| formula | space group | system | method | remark | result |
|---|---|---|---|---|---|
| hexagonal TaN (tantalum nitride) | P6̄2m, hexagonal | boron trapped by the tantalum vacancy, lowest in energy of the symmetry-distinct Ta sites, B–N coordination number 2 | r2SCAN meta-GGA | - | smallest ħω of the three localized B modes in a rigid host lattice 60 meV; ħω_2 of B in the frozen host (ω1 ≤ ω2 ≤ ω3) 72 meV; highest vibrational mode energy ħω of B (host atoms fixed) 87 meV |
| amorphous SiO₂ with an amorphous ZrO₂ overlayer | - | O atom (bonded to 3 Zr at 1.96 to 2.18 Å; 3.3 Å from the defect's centre; 1.5 Å into the amorphous ZrO2 from the interface) at an O vacancy (charge +1; spin moment 1 μB; 2.8 Å into the amorphous ZrO2 from the interface) in a stack | HSE06 ΔSCF | atoms' shifts narrowly missed their lab check; one small model of the interface; the mean of any spin-split line; includes a wider rearrangement of the stack; atoms move off their sites | core-level shift (CLS) of O 1s from its mean binding energy inside the pristine (defect-free) amorphous ZrO₂ 0.24 eV |
| zinc-blende AlAs | - | substitutional Cr impurity at the Al site (Cr(Al)), total magnetic moment 2 μB for q = +1 and 3 μB for q = 0 | r²SCAN + one-dimensional multiphonon theory with HSE06 coupling | may be a broken-symmetry spin state; from an extrapolated curve; such values missed their lab check badly, and real capture can be far faster | hole capture cross section by direct multiphonon emission at 300 K for the defect in charge state 0 2e-15 cm² |
| C at an interstitial site near the interface between (11̄00)-oriented 4H-SiC and its SiO₂ overlayer | - | in amorphous SiO₂, 5.1 Å from interface 2, coordinated by 1 O and 1 Si in charge state +2 and by 1 O and 2 Si in charge state -2 | TASK | one site in one model; one charge is only metastable; includes a wider rearrangement of the stack; its depth differs with its charge; the same calculation in HSE06 missed its lab check | thermodynamic transition level ε(0/-1) relative to the 4H-SiC valence band maximum 3.52 eV; thermodynamic transition level ε(-1/-2) relative to the 4H-SiC valence band maximum 4.17 eV |
| Mo substituting for Cu at the (211) twin boundary in θ-CuAl2 | - | one solute atom per 0.74 nm² | DFT (PBEsol) | not checked against measurements | minimum segregation energy over all sites, relative to a substitutional site in bulk CuAl₂ (negative if bound) -0.65 eV |
| w-AlN | - | B–Mg defect pair (B(Al)–Mg(Al)), charge +1, spin 1, about Cs symmetry, nucleus: Al with 4 N at 1.87 to 1.92 Å, 1.92 Å from the atom with the most spin | PBEsol on HSE06 geometries | the isotropic part lacks core polarization | ²⁷Al isotropic hyperfine coupling constant -10.4 MHz; ²⁷Al anisotropic hyperfine constant b (A∥ = a + 2b) 0.53 MHz |
| cubic ScAl intermetallic | Pm3̄m, cubic | O–vacancy defect pair (Oᵢ–V(Sc)) | r²SCAN + defect scattering theory | not checked against measurements; may not be converged with the cell's size | Δρ0/c in the dilute limit 22.4 μΩ cm per at.% |
| clean Ru(0001) surface | - | band of the rock of NH2 bonded to two Ru (one mode per cell) at the reacting site before the step NH2* → NH* + H* (earlier: NH2 is adsorbed alone), cell covering 1.0 square nanometres | r²SCAN+rVV10 | such values missed their lab check in r2SCAN+rVV10 | harm. freq. 645 1/cm; harmonic freq. (deuterated, H → D) 479 1/cm |
| V2N | P-31m | Ta migration by the interstitial mechanism | r2SCAN meta-GGA | not checked against measurements | relative energy of the true interstitial configuration, referenced to the most stable configuration with the atom on a host site 1.09 eV |
| gaseous AlF3(NHMe2) | - | name: (dimethylamine)trifluoroaluminium | G0W0@ωB97X-D3(BJ)//ωB97X-D3(BJ) | not checked against measurements | electron binding energy of occupied level 8, numbered downward from the highest with degenerate levels taken together 15.3 eV; electron binding energy of occupied level 9, numbered downward from the highest with degenerate levels taken together 15.4 eV; electron binding energy of occupied level 10, numbered downward from the highest with degenerate levels taken together 15.6 eV; electron binding energy of occupied level 11, numbered downward from the highest with degenerate levels taken together 16.5 eV; electron binding energy of occupied level 12, numbered downward from the highest with degenerate levels taken together 16.9 eV; electron binding energy of occupied level 13, numbered downward from the highest with degenerate levels taken together 17.8 eV |
| HfZrO₄ (hafnium zirconium oxide) | Pc, monoclinic | Al–Y defect pair (Al(Hf)–Y(Hf)), polar orthorhombic phase, Hf and Zr in alternate (001) planes, charge -1, spin 1/2, about C1 symmetry, nucleus: Hf with 7 O at 2.06 to 2.22 Å, 3.63 Å from the atom with the most spin | HSE06 hybrid DFT | this charge is never the stable one; the isotropic part lacks core polarization | Hf-177 isotropic HFCC -8.08 MHz; dipolar ¹⁷⁷Hf hyperfine coupling constant T (A∥ = a_iso + 2T) 0.28 MHz |
| gaseous SbCl3(OMe2) | - | name: trichloro(dimethyl ether)antimony | ωB97M-V//ωB97X-D3(BJ) | - | Cl 3p character of the vertically ionized orbital 48 %; Sb 5p character of the vertically ionized orbital 20 %; Sb 5s character of the vertically ionized orbital 19 %; O 2p character of the vertically ionized orbital 8 %; root-mean-square orbital radius r_rms of the electron removed by vertical ionization 2.3 Å |
| Al(CH₃CH(CH₂)CH₃)(CH₃)* → Al(CH₃)* + CH₃CH(CH₂)CH₃* on the Al-terminated D0_23-ZrAl₃(110) surface | - | - | r²SCAN+rVV10//rev-vdW-DF2 | this method puts whole depositions too far uphill | reaction energy for separately adsorbed reactants and products -0.15 eV |
| hydroxylated α-Al2O3(0001), with 15.3 bridging OH per nm² | - | band of the antisymmetric Mo-O stretch of O bonded to two Al and Mo (mixed with the skeletal bend at Al bonded to six O; one mode per cell) at the reacting site before the step O-H* + (O)2MoF4* → (O)3MoF3* + HF (earlier: MoF6 binds at O-H and loses F as HF, then the grafted group loses F as HF to another O-H), 1.4 nm² cell | DFT (PBEsol) | not checked against measurements; less sure, as it couples to atoms that were held; rough, from few k-points | in-plane IR intensity per cell (x + y) 890 km/mol |
| Pt(111) with adsorbed MoCl₅ and no other surface species or termination layer | - | adsorbed without dissociation, 0.94/nm² | r²SCAN+rVV10 | - | shortest Mo-Pt bond length between adsorbate and surface 2.50 Å; shortest Cl-Pt bond length between adsorbate and surface 2.38 Å; largest Mo-Cl bond length change upon adsorption 0.313 Å |
| amorphous Ga-Zn mixed oxide with a molar Ga-to-Zn ratio of 1:1 | - | Ga atom (neighbours O at 1.86, 1.87, 1.88, 2.09 and 2.15 Å; nearest metal Zn at 2.90 Å; 2.61 Å from the defect) at interstitial H (charge +1; as a hydroxyl; nearest metals Ga at 2.4 Å, Zn at 2.6 Å, Zn at 2.6 Å, Ga at 2.6 Å and Zn at 2.7 Å) | LAK on r²SCAN geometries | such values missed their lab check; a learned potential made the glass | nuclear quadrupole coupling constant C_Q of ⁷¹Ga 20.4 MHz; ηQ 0.14 |